Calculated properties

PBEsol on HSE06 geometries run on rutile SnO2 (space group P42/mnm), Al on Sn's site next to Nb on Sn's site, charge +1, spin 1/2, about Cs symmetry, nucleus: Nb with 6 O at 1.89 to 2.08 Å, part of the defect, 4.69 Å from the atom with the most spin (remark: transition-metal guests' couplings missed their lab check) finished: ⁹³Nb Fermi contact hyperfine coupling a_iso = -1.23 MHz, dipolar ⁹³Nb hyperfine coupling T (A∥ = A_iso + 2T) = 0.10 MHz
DD-PBE0 on HSE06 geometries run on monoclinic HfO2 (space group P21/c), F on O's site next to Nb on Hf's site, charge -1, spin 1/2, on the O site with 3 Hf at a mean 2.08 Å, about C1 symmetry, nucleus: Nb with 6 O at 2.10 to 2.28 Å and 1 F at 2.24 Å, part of the defect and with the most spin (remark: transition-metal guests' couplings missed their lab check; this charge is never the stable one; much of the isotropic part may be the PAW potential's error; the PAW potential put a test molecule's isotropic part far off; the orbital term is left out, and may be large) finished: ⁹³Nb Fermi contact hyperfine coupling a_iso = -386 MHz
r²SCAN on HSE06 geometries run on monoclinic ZrO2 (space group P21/c), Nb on Zr's site next to interstitial F, charge -1, spin 1/2, about C1 symmetry, nucleus: Nb with 7 O at 1.97 to 2.39 Å, part of the defect and with the most spin (remark: transition-metal guests' couplings missed their lab check; much of the isotropic part may be the PAW potential's error; the PAW potential put a test molecule's isotropic part far off; the orbital term is left out, and may be large; in a test radical the isotropic part was over 25% off the all-electron value) finished: ⁹³Nb Fermi contact hyperfine coupling a_iso = -211 MHz